AgInMg2S4 (space group I-42m, tetragonal), Sn dopant on an In site, in the growth that favours it most / r2SCAN with HSE06 band edges (remark: further charges may be stable) / formation energy with Fermi level in mid gap 0.30 eV
Li5O6Re (space group C2/m, monoclinic), W dopant on a Re site / HSE / transition level above valence band (+3/+2) 0.69 eV / transition level below conduction band (+3/+2) 2.91 eV
S11Ta2Tl4 (110) (space group P-1, triclinic), top layer TlS3, then Tl, from the bulk band edges / HSE / electron affinity 3.19 eV
Y3Zn4Si4 (space group Immm), (010) surface, ending in Y3Zn4Si4 over Y3Zn4Si4 / r²SCAN / work function 4.16 eV
CaO4W (010) (space group P2/c, monoclinic), top layer 2 O, then Ca / r²SCAN / outer atoms move out from slab middle (O) 0.05 Å
Al4Ba3Pt4 (100) (space group Cmcm, orthorhombic), top layer Ba, then Pt / r²SCAN / work function 1.97 eV
CuGeSe7Y3 (space group P63, hexagonal), N dopant on a Se site, site 6c at 0.09 0.57 0.75 / HSE / transition level above valence band (0/-1) 0.11 eV / transition level below conduction band (0/-1) 1.96 eV
Cl5Pa (010) (space group C2/c, monoclinic), top layer Cl, then 2 Cl / r2SCAN+rVV10 / surface energy 0.10 J/m2
MoSe4W (space group P-6m2, hexagonal), antisite Se on the W sublattice / HSE (remark: further charges may be stable) / transition level above valence band (0/-1) 0.96 eV / transition level below conduction band (0/-1) 0.46 eV
O4Rb2Ru (010) (space group Pnma, orthorhombic), top layer O, then Rb2RuO2, from the bulk band edges / r²SCAN / electron affinity 3.18 eV
GaMoF6 (space group R-3), (01-12) surface, ending in F over 2 F / r2SCAN+U / surface energy 0.82 J/m2
Cu2HfSeTe2 (space group C2/m, monoclinic), Fe dopant on a Hf site / r2SCAN with HSE06 band edges (remark: further charges may be stable) / transition level above valence band (-1/-2) 0.78 eV / transition level below conduction band (-1/-2) 0.10 eV